{"formula": "Al2CaGe2O8", "sg": "P-3", "case": "hole transport", "xc": "HSE06+SOC", "remark": "The holes are so heavy that they may hop rather than move in bands, which the calculation assumes", "thermopower S with 1e+18 carriers/cm³ at room temperature [μV K⁻¹]": 771, "thermopower S with 1e+19 carriers/cm³ at room temperature [μV K⁻¹]": 573, "thermopower S with 1e+20 carriers/cm³ at room temperature [μV K⁻¹]": 374, "thermopower S with 1e+21 carriers/cm³ at room temperature [μV K⁻¹]": 175}
{"formula": "strontium dialuminate (SrAl4O7)", "sg": "Pmn2_1", "case": "free carriers (electrons)", "xc": "r2SCAN+SOC", "thermopower S with 1e+18 carriers/cm³ at room temperature [μV K⁻¹]": -386, "thermopower S with 1e+19 carriers/cm³ at room temperature [μV K⁻¹]": -196, "thermopower S with 1e+20 carriers/cm³ at room temperature [μV K⁻¹]": -60}
{"formula": "sodium tetrafluoroaurate(III) (NaAuF4)", "sg": "I4/mcm", "case": "hole transport", "xc": "r2SCAN+SOC", "thermopower S with 1e+18 carriers/cm³ at room temperature [μV K⁻¹]": 762, "thermopower S with 1e+19 carriers/cm³ at room temperature [μV K⁻¹]": 564, "thermopower S with 1e+20 carriers/cm³ at room temperature [μV K⁻¹]": 368, "thermopower S with 1e+21 carriers/cm³ at room temperature [μV K⁻¹]": 189}
{"formula": "Sr2BaO3", "sg": "P-3m1", "case": "hole transport", "xc": "HSE06+SOC", "thermopower S with 1e+18 carriers/cm³ at room temperature [μV K⁻¹]": 727, "thermopower S with 1e+19 carriers/cm³ at room temperature [μV K⁻¹]": 530, "thermopower S with 1e+20 carriers/cm³ at room temperature [μV K⁻¹]": 338, "thermopower S with 1e+21 carriers/cm³ at room temperature [μV K⁻¹]": 179}